{"formula": "AlN(10-10), with one OH on each top Al and one H on each top N, after replacing 4.3 OH per nm² by Cl", "case": "reaction OH(surface) + HCl(g) → Cl(surface) + H2O(g), A = 0.93 nm² per surface cell", "xc": "rev-vdW-DF2//r2SCAN+rVV10", "remark": "not checked against measurements; the starting surface has a lower form", "average reaction energy from zero to this coverage [eV]": -0.09, "average ΔE of reaction over the coverage range from 2.2 per nm² to the present coverage [eV]": -0.03}
{"formula": "hydroxylated rutile SnO2(110), with 4.7 terminal OH and 4.7 bridging OH per nm², after adsorbing 0.8 HF per nm²", "case": "reaction HF(g) → HF(surface, split or whole), A = 1.29 nm² per surface cell", "xc": "r2SCAN+rVV10", "remark": "not checked against measurements; sensitive to the slab's thickness", "average reaction energy from zero to this coverage [eV]": -0.94}
{"formula": "initially bare Al(111), after adsorbing 10.9 S per nm²", "case": "reaction S(g) → S(surface), 0.83 nm² cell", "xc": "r2SCAN+rVV10", "remark": "this method missed its lab check; a rebuilt layer, which a real surface needn't reach", "average reaction energy from zero to this coverage [eV]": -5.01}
{"formula": "amorphous HfO₂ with F (rearranged, 5.0 O replaced per nm², 2 F added per O removed)", "case": "reaction O(surface) + F2(g) → 2 F(surface) + 1/2 O2(g), A = 1.20 nm² per surface cell", "xc": "HSE06//r2SCAN+rVV10", "remark": "not checked against measurements; a rebuilt layer, which a real surface needn't reach; one patch of a glass that a learned potential made", "average reaction energy from zero to this coverage [eV]": -4.50}
{"formula": "rearranged form of bare β-Si3N4(0001), after replacing 2 N by 3 O at 5.3 places per nm²", "case": "reaction 2 N(surface) + 3 H2O(g) → 3 O(surface) + 2 NH3(g), A = 1.50 nm² per surface cell", "xc": "HSE06//r2SCAN+rVV10", "remark": "not checked against measurements; a rebuilt layer, which a real surface needn't reach; its edge-sharing tetrahedra may be unusually reactive; the slab may be too thin", "average reaction energy from zero to this coverage [eV]": -4.99, "average ΔE of reaction over the coverage range from 4.0 per nm² to the present coverage [eV]": -3.99}
{"formula": "initially bare Pd(111), after adsorbing 15.3 H per nm²", "case": "reaction H(g) → H(surface), 0.79 nm² cell", "xc": "r2SCAN+rVV10", "remark": "this method missed its lab check; its electronic state is in doubt; r2SCAN+rVV10's magnetism here may be an artefact", "average reaction energy from zero to this coverage [eV]": -2.90}
{"formula": "4H-SiC(0001), with one H on each top Si atom, after adsorbing 12.2 H per nm²", "case": "reaction 1/2 H2(g) → H(surface), A = 0.98 nm² per surface cell", "xc": "RPBE//r2SCAN+rVV10", "remark": "r2SCAN+rVV10 missed its lab check on metals; a rebuilt layer, which a real surface needn't reach; on the hexagonally stacked one of this polytype's two terraces", "average reaction energy from zero to this coverage [eV]": 0.22, "average ΔE of reaction over the coverage range from 8.1 per nm² to the present coverage [eV]": 0.36}
{"formula": "initially bare Mo(110), after adsorbing 4.8 F per nm²", "case": "reaction F(g) → F(surface), 0.84 nm² cell", "xc": "rev-vdW-DF2//r2SCAN+rVV10", "remark": "r2SCAN+rVV10 missed its lab check", "average reaction energy from zero to this coverage [eV]": -5.25}
{"formula": "initially bare bixbyite In2O3(111), after replacing 10.1 O per nm² by S", "case": "reaction O(surface) + H2S(g) → S(surface) + H2O(g), A = 1.78 nm² per surface cell", "xc": "rev-vdW-DF2//r2SCAN+rVV10", "remark": "not checked against measurements; a rebuilt layer, which a real surface needn't reach", "average reaction energy from zero to this coverage [eV]": -0.62, "average ΔE of reaction over the coverage range from 6.8 per nm² to the present coverage [eV]": -0.23}
{"formula": "initially pristine wurtzite-phase ZnO (101̄0), with 4.5 O per nm² replaced by S", "case": "reaction O(surface) + 1/2 S2(g) → S(surface) + 1/2 O2(g), A = 1.34 nm² per surface cell", "xc": "HSE06//r2SCAN+rVV10", "remark": "not checked against measurements", "average reaction energy from zero to this coverage [eV]": 0.61}
{"formula": "Cl adsorbed on clean Pt(110), coverage 13.8 nm⁻²", "case": "reaction HCl(g) → Cl(surface) + 1/2 H2(g), A = 0.87 nm² per surface cell", "xc": "rev-vdW-DF2//r2SCAN+rVV10", "remark": "r2SCAN+rVV10 missed its lab check; a rebuilt layer, which a real surface needn't reach; its electronic state is in doubt; r2SCAN+rVV10's magnetism here may be an artefact", "average reaction energy from zero to this coverage [eV]": -0.39}
{"formula": "Br adsorbed on clean Ag(100), coverage 12.0 nm⁻²", "case": "reaction Br(g) → Br(surface), A = 1.33 nm² per surface cell", "xc": "RPBE//r2SCAN+rVV10", "remark": "r2SCAN+rVV10 missed its lab check; a rebuilt layer, which a real surface needn't reach", "average reaction energy from zero to this coverage [eV]": -1.95}